Calculated properties

SrCa7Ni4 [P1] was studied in DFT (PBEsol), where its density of states within about 0.4 eV of the Fermi level equals 0.815 states/eV per atom.

Within DFT-LDA, TaWB [P4/mbm] is found to have a density of states within about 0.4 eV of the Fermi level of 0.412 states/eV per atom.

manganese dihydride [I4/mmm] (at 15 GPa) was studied in DFT-LDA (remark: not the ground state), where its density of states within about 0.4 eV of the Fermi level equals 0.783 states/eV per atom and its largest spin moment on one atom equals 0.000 μB.

MnFeSn [Pnma] ((001)-plane biaxial strain: -1.2%) was studied in DFT (PBEsol), where its density of states within about 0.4 eV of the Fermi level equals 0.795 states/eV per atom, its spin polarisation near the Fermi level equals -35.74 %, its largest spin moment on one atom equals 2.696 μB, its energy relative to the unstrained cell equals 3.416 meV/atom and its mean in-plane stress, positive in tension equals -3.185 GPa.

Within DFT-LDA, Li4CrFe3O8 [P2/m] (-2.4% biaxial strain in the (001) plane) (remark: doubtful) is found to have a density of states within about 0.4 eV of the Fermi level of 0.638 states/eV per atom, a spin polarisation near the Fermi level of 4.76 % and a largest spin moment on one atom of 3.654 μB.

Sr$_3$Sc$_2$HfO$_9$ [P$\bar{3}$m1] was studied in TPSS, where its density of states within about 0.4 eV of the Fermi level equals 0.707 states/eV per atom.

Within HSE06 hybrid DFT, NiPdIn$_2$ [Pmm2] ((001)-plane biaxial strain: -1%) is found to have a density of states within about 0.4 eV of the Fermi level of 0.279 states/eV per atom, an energy relative to the unstrained cell of 1.932 meV/atom and a mean in-plane stress, positive in tension of -2.006 GPa.

Cu2STe [R3m] was studied in MS1, where its density of states within about 0.4 eV of the Fermi level equals 0.720 states/eV per atom.

Within OFR2, ordered W$_{0.75}$Mo$_{0.25}$Mn$_2$ [P3m1] is found to have a density of states within about 0.4 eV of the Fermi level of 1.260 states/eV per atom.

Within SG4, PdGe$_2$ [Cmce] is found to have a density of states within about 0.4 eV of the Fermi level of 0.355 states/eV per atom.

Within vdW-DF3-opt1, ordered MoPtSe$_{2.5}$Te$_{1.5}$ [Pm] is found to have a density of states within about 0.4 eV of the Fermi level of 0.619 states/eV per atom.

Within r²SCAN+D3(BJ), TiW$_3$S$_4$Se$_4$ [P3m1] is found to have a density of states within about 0.4 eV of the Fermi level of 0.127 states/eV per atom, a shear modulus (Hill average) of 34.99 GPa, a Young's modulus (Hill average) of 86.38 GPa, an elastic constant C11 of 204.1 GPa, an elastic constant C12 of 53.01 GPa and an elastic constant C13 of 10.17 GPa.

Mg7P3 [P63mc] was studied in DFT (PBEsol), where its density of states within about 0.4 eV of the Fermi level equals 0.347 states/eV per atom.

alpha-IrSn$_4$ was studied in optB88-vdW, where its density of states within about 0.4 eV of the Fermi level equals 0.278 states/eV per atom.

Within N12, Cs4RbKBi2 [P-6] is found to have a density of states within about 0.4 eV of the Fermi level of 0.869 states/eV per atom.

Within DFT (PBEsol), NiPtIr$_6$ [P4/nmm] is found to have a density of states within about 0.4 eV of the Fermi level of 1.285 states/eV per atom, a spin polarisation near the Fermi level of -0.94 % and a largest spin moment on one atom of 0.287 μB.

Within SOGGA, Heusler Co$_2$MnGa (remark: doubtful: the result may owe much to the strain of another method's geometry) is found to have a density of states within about 0.4 eV of the Fermi level of 0.757 states/eV per atom.

Within mBEEF, Au$_8$InSn$_2$ [C2/m] is found to have a density of states within about 0.4 eV of the Fermi level of 0.319 states/eV per atom.

ordered Hf$_{0.5}$Ti$_{0.5}$ZrCoSi$_3$ [Cm] was studied in DFT-LDA, where its density of states within about 0.4 eV of the Fermi level equals 0.724 states/eV per atom.

ordered Hf$_{0.25}$Zr$_{0.5}$Ti$_{0.25}$Te$_2$ [P2/m] (at 2 GPa) was studied in rev-vdW-DF2, where its density of states within about 0.4 eV of the Fermi level equals 0.383 states/eV per atom.

Within r²SCAN+rVV10, ordered Al$_{0.25}$Ga$_{0.75}$SnS [Pm] (at 3 GPa) (remark: doubtful: the cells may differ in a second way, such as a distortion that only some of them made, so their differences needn't come from the stated change) is found to have a density of states within about 0.4 eV of the Fermi level of 0.269 states/eV per atom.

Within rev-vdW-DF2, SnTaVS6 [P-31c] is found to have a density of states within about 0.4 eV of the Fermi level of 0.480 states/eV per atom, a spin polarisation near the Fermi level of 51.19 %, a largest spin moment on one atom of 1.080 μB and an energy relative to the P312 order of 0.939 meV/atom.

Ba$_7$In$_3$O$_2$ [Cmmm] was studied in SCAN+rVV10, where its density of states within about 0.4 eV of the Fermi level equals 0.566 states/eV per atom.

Ru$_4$CoIr$_7$ [C2] (-2.4% uniaxial deformation along [010]) was studied in DFT-LDA, where its density of states within about 0.4 eV of the Fermi level equals 0.988 states/eV per atom.

cubic PuAl$_3$ (+4.5% (001) biaxial strain, out-of-plane dimension fixed) was studied in DFT (PBEsol), where its density of states within about 0.4 eV of the Fermi level equals 1.213 states/eV per atom and its mean in-plane stress, positive in tension equals 7.474 GPa.

SrCaMgSi$_7$ [P$\bar{4}$m2] was studied in DFT-LDA (remark: doubtful), where its density of states within about 0.4 eV of the Fermi level equals 0.316 states/eV per atom.

Within HSE06 hybrid DFT, Y$_4$Ir$_7$Pb$_6$ [Im$\bar{3}$m] (-0.5% uniaxial deformation along [001]) is found to have a density of states within about 0.4 eV of the Fermi level of 0.295 states/eV per atom, an energy relative to the unstrained cell of 0.343 meV/atom and a uniaxial stress, positive in tension of -1.083 GPa.

ordered CuCo$_2$Sn$_{0.75}$Si$_{0.25}$ [R$\bar{3}$m] (at 4 GPa) was studied in r2SCAN meta-GGA, where its density of states within about 0.4 eV of the Fermi level equals 0.903 states/eV per atom, its spin polarisation near the Fermi level equals -51.73 % and its largest spin moment on one atom equals 1.093 μB.

ordered Hf$_{1.5}$Ti$_{0.5}$BiAs [P3m1] was studied in vdW-DF-cx, where its density of states within about 0.4 eV of the Fermi level equals 0.377 states/eV per atom.

Within DFT-LDA, chromium diarsenide [Pnnm] (↑↑↓↓) is found to have a density of states within about 0.4 eV of the Fermi level of 0.709 states/eV per atom, a largest spin moment on one atom of 1.631 μB and an energy relative to the parallel start of 30.32 meV per Cr atom.

SiW2AlC2 [P63/mmc] was studied in HSE06 hybrid DFT, where its density of states within about 0.4 eV of the Fermi level equals 0.329 states/eV per atom.

Within r²SCAN+D3(BJ), ordered MoTaS$_{2.5}$Se$_{1.5}$ [P3m1] (at 3 GPa) is found to have a density of states within about 0.4 eV of the Fermi level of 0.442 states/eV per atom.